With HSE06 ΔSCF on r2SCAN geometries, we obtain for an O atom (of a hydroxyl; neighbours Ga at 1.99 Å (which has 5 O), In at 2.29 Å (6 O); H at 0.971 Å; 0.97 Å from the defect) at interstitial H (charge -1; as a hydroxyl; nearest metals Ga at 2.4 Å, In at 2.5 Å, In at 2.6 Å, Ga at 3.1 Å and In at 3.2 Å) in amorphous In-Ga-O with In:Ga = 1:1 (remark: a learned potential made the glass; metals trap two of the electrons, and in HSE06 such forms are almost never as stable as charge +1; includes a lasting rearrangement of the glass; without the cell's charged background, about 0.2 eV higher per unit of positive charge) an O 1s XPS binding energy shift vs. the mean over O atoms in the defect-free film of 0.61 eV.
With r2SCAN ΔSCF on HSE06 geometries, we obtain for an O atom (bonded to 4 Al at 1.78 to 2.03 Å; 1.5 Å into the amorphous Al2O3 from the interface) in a stack of layer of (100)-oriented o-HfO2 with an amorphous Al2O3 underlayer (remark: atoms' shifts narrowly missed their lab check; one small model of the interface) a core-level shift (CLS) of O 1s from its mean binding energy at interior sites of the amorphous Al2O3 of -0.31 eV.
Calculations on an O atom (bonded to 2 Si at 1.62 to 1.65 Å with an angle of 150°; 3.2 Å from the defect's centre; 0.7 Å into the amorphous SiO2 from the interface) at a Si dangling bond (backed by three O) (charge 0; spin moment 1 μB; 3.2 Å into the amorphous SiO2 from the interface) in a stack of SiO2 on (001)-oriented Si0.5Ge0.5 strained to match the silicon lattice with HSE06 ΔSCF (remark: atoms' shifts narrowly missed their lab check; one small model of the interface; the alloy is an ordered stand-in; the mean of any spin-split line) yield an O 1s core-level shift relative to the same atom in the defect-free structure of -0.01 eV.
With HSE06 ΔSCF on r2SCAN+rVV10 geometries, we obtain for an O atom (bonded to C and Ti) of intact adsorbed Ti(OMe)4 on clean (0001)-oriented α-Al2O3 surface (at a coverage of 0.73/nm²) (remark: not checked against measurements) a core-level O 1s binding-energy shift (relative to O bonded to C and Ti in gaseous Ti(OMe)4) of -0.51 eV.